Simulation summary

Formula & Symmetry & Case & experiment & Theory & Remark & Energy of formation [eV/atom] \\
\hline
Ba2Zn2Se3S & P1 & - & - & PET-OMat-S+D3(BJ) (machine-learned potential) & - & -1.27 \\
ZrLaO$_2$ & R$\bar{3}$m, no. 166 & - & - & SevenNet-l3i5 (machine-learned potential) & - & -2.56 \\
Ta5Si2C7 & R3m & - & - & r2SCAN+rVV10 & - & 0.69 \\
Sc3C2 & P-3m1 & - & - & PET-MAD-S 1.6 (machine-learned potential) & doubtful: it relaxed to a cell whose proportions differ from the given one's by over 8% & -0.63 \\
Ni$_{15}$Mn & Pm$\bar{3}$m, no. 221 & - & - & vdW-DF2 & - & 0.06 \\
Ag$_8$Au & I4/mmm, no. 139 & - & - & rMS-RPBEl & doubtful: it includes the strain energy of another functional's geometry & -0.02 \\
Sr2RuSe4 & I4/mmm & - & - & DFT-LDA & - & -1.07 \\
VNaCs$_2$I$_6$ & P$\bar{3}$m1, no. 164 & - & - & PET-OMat-S (machine-learned potential) & - & -1.20 \\
Ga$_2$Hf$_3$ & P4/mbm, no. 127 & - & - & DFT-LDA & doubtful: it includes the strain energy of another functional's geometry & -0.49 \\
Y$_5$P$_4$S & Immm, no. 71 & - & - & DFT (PBEsol) & - & -1.83 \\
Pd$_2$ZrMg & I$\bar{4}$m2, no. 119 & - & - & r2SCAN-L & doubtful: it includes the strain energy of another functional's geometry & -0.59 \\
In$_4$SbSe$_3$ & I4/mmm, no. 139 & - & - & DFT (r2SCAN) & - & -0.47 \\
CdSiP2 & I-42d & - & formation enthalpy -108.8 kJ/mol, or -0.2819 eV/atom & MS1 & - & -0.22 \\
SiSb$_2$Te$_4$ & R3m, no. 160 & R3m order with 30% unlike pairs & - & SCAN+rVV10 & doubtful: it includes the strain energy of another functional's geometry & 0.02 \\
GaNbO$_4$ (gallium orthoniobate) & P1, no. 1 & P1 order with 62% unlike pairs & - & MACE-MPA-0 (machine-learned potential) & - & -2.38 \\
Sb$_3$Te$_3$O & P6$_3$/m, no. 176 & - & - & MACE-MPA-0 (machine-learned potential) & - & -0.35 \\
In$_2$B$_3$N$_3$P$_2$ & I$\bar{4}$m2, no. 119 & - & - & DFT (PBEsol) & - & -0.08 \\
BiSnIn & Cm, no. 8 & - & - & RPA@r2SCAN & doubtful: it includes the strain energy of another functional's geometry & 0.10 \\
CuLaS$_2$ & P6$_3$/mmc, no. 194 & - & - & DFT (PBEsol) & - & -1.30 \\
NOBr (nitrosyl bromide) & Pnma, no. 62 & - & - & SevenNet-0+D3(BJ) (machine-learned potential) & doubtful: it relaxed to a cell whose proportions differ from the given one's by over 8% & -0.08 \\
Pt$_2$SnTiS$_8$ & C2/m, no. 12 & - & - & DFT (PBEsol) & - & -0.60 \\
C$_7$H$_4$Br$_2$Se & P2$_1$/m, no. 11 & - & - & r2SCAN+rVV10 & - & 0.13 \\
In$_2$BP$_2$As & Cm, no. 8 & - & - & DFT (PBEsol) & - & -0.02 \\
AmOI & - & two-dimensional crystal & - & DFT (r2SCAN) & - & -2.62 \\